DFT results

rhombohedral ScNd3O6 in R-3 by DFT-HSE06 (remark: 4f levels left out) -> calculated smallest direct gap 5.88 eV
monoclinic U2ScNa3S6 in C2/m by DFT-HSE06 -> calculated smallest direct gap 0.59 eV
Sc2Zr2O7 in C2/m by GW (G0W0 from r2SCAN) -> calculated smallest direct gap 6.59 eV, quasiparticle residue at the top of the valence band 0.76, QP weight at the CBM 0.82, calculated SOC-corrected band gap 6.57 eV, calculated minimum vertical band gap in the presence of SOC 6.59 eV
monoclinic InScAc2O6 in P21/c by DFT-HSE06 -> calculated smallest direct gap 5.82 eV, calculated SOC-corrected band gap 5.45 eV, calculated minimum vertical band gap in the presence of SOC 5.74 eV
monoclinic Ru2V2SbAs in Pm by DFT-HSE06 -> calculated smallest direct gap 1.31 eV, calculated SOC-corrected band gap 1.06 eV, calculated minimum vertical band gap in the presence of SOC 1.28 eV
BaPo in Fm-3m by r2SCAN+rVV10 -> calculated smallest direct gap 2.17 eV, calculated SOC-corrected band gap 1.01 eV
trigonal MoInO4 in P-3m1 by GW (G0W0 from r2SCAN) -> calculated smallest direct gap 5.66 eV, quasiparticle residue at the top of the valence band 0.79, QP weight at the CBM 0.78, calculated SOC-corrected band gap 5.49 eV, calculated minimum vertical band gap in the presence of SOC 5.65 eV
CeNBr in P4/nmm by DFT-HSE06 -> calculated smallest direct gap 2.52 eV, calculated SOC-corrected band gap 2.39 eV, calculated minimum vertical band gap in the presence of SOC 2.40 eV
orthorhombic NpO5P in Pnma by r2SCAN+U -> calculated smallest direct gap 1.84 eV, calculated SOC-corrected band gap 1.42 eV
monoclinic Sn2Co2BaO7 in C2/m by r2SCAN+U -> calculated smallest direct gap 1.50 eV, calculated SOC-corrected band gap 1.50 eV
orthorhombic ScCuLa2Te5 in Cmc21 by DFT-HSE06 -> calculated smallest direct gap 0.67 eV, calculated SOC-corrected band gap 0.51 eV, calculated minimum vertical band gap in the presence of SOC 0.51 eV
orthorhombic Sb3PoO9 in Cmcm by DFT-HSE06 -> calculated smallest direct gap 1.92 eV
monoclinic Pu2CeLi3Se6 in C2/m by DFT-HSE06 -> calculated smallest direct gap 2.49 eV
tetragonal Be4KP3 in P4/mmm by DFT-HSE06 -> calculated smallest direct gap 1.65 eV, calculated SOC-corrected band gap 1.30 eV
monoclinic SnMnLi2S4 in Pc by DFT-HSE06 -> calculated smallest direct gap 3.18 eV, calculated SOC-corrected band gap 3.18 eV
rhombohedral PuLi2RbCl6 in R-3 by r2SCAN+rVV10 -> calculated smallest direct gap 1.13 eV, calculated SOC-corrected band gap 0.98 eV
NaLuFeO3 in Cmcm by DFT-HSE06 -> calculated smallest direct gap 2.45 eV
TlAcTe2 in R-3m by r2SCAN+rVV10 -> calculated smallest direct gap 2.10 eV, calculated SOC-corrected band gap 1.39 eV
CuAl2CrTi2S8 in Cm by DFT-HSE06 -> calculated smallest direct gap 1.42 eV
monoclinic Np3CdRb2O12 in C2/c by DFT-HSE06 -> calculated smallest direct gap 2.94 eV
trigonal Zr2HfSe6 in P-3m1 by DFT-HSE06 -> calculated smallest direct gap 1.81 eV, calculated SOC-corrected band gap 0.83 eV, calculated minimum vertical band gap in the presence of SOC 1.63 eV
monoclinic Mn2Ag5F12 in C2/m by DFT-HSE06 -> calculated smallest direct gap 2.04 eV
orthorhombic Tl2PbCuN6O12 in Fmmm by r2SCAN+U -> calculated smallest direct gap 0.93 eV, calculated SOC-corrected band gap 0.91 eV
orthorhombic CrGaSe3 in Cmc21 by DFT-HSE06 -> calculated smallest direct gap 1.79 eV
trigonal Cr2NaCs3Br9 in P-3m1 by DFT-HSE06 -> calculated smallest direct gap 0.40 eV
CaHfTeO6 in P-31c by DFT-HSE06 -> calculated smallest direct gap 5.06 eV, calculated SOC-corrected band gap 4.99 eV, calculated minimum vertical band gap in the presence of SOC 5.04 eV
pyrochlore Mn2Gd2O7 by r2SCAN+U -> calculated smallest direct gap 1.49 eV
monoclinic SnK2F8 in C2/m by DFT-HSE06 -> calculated smallest direct gap 6.16 eV, calculated SOC-corrected band gap 6.15 eV, calculated minimum vertical band gap in the presence of SOC 6.16 eV
triclinic C14H14F3NO2 in P-1 by DFT-HSE06 -> calculated smallest direct gap 5.29 eV, calculated SOC-corrected band gap 5.29 eV
tetragonal PaYN2Se in I4mm by DFT-HSE06 -> calculated smallest direct gap 2.66 eV, calculated SOC-corrected band gap 2.42 eV, calculated minimum vertical band gap in the presence of SOC 2.47 eV
trigonal CuIrK2H6 in P-3m1 by DFT-r2SCAN -> calculated smallest direct gap 2.03 eV, calculated SOC-corrected band gap 1.96 eV
trigonal HfZnN2 in P3m1 by GW (G0W0 from r2SCAN) -> calculated smallest direct gap 3.70 eV, quasiparticle residue at the top of the valence band 0.77, QP weight at the CBM 0.81, calculated SOC-corrected band gap 3.32 eV, calculated minimum vertical band gap in the presence of SOC 3.67 eV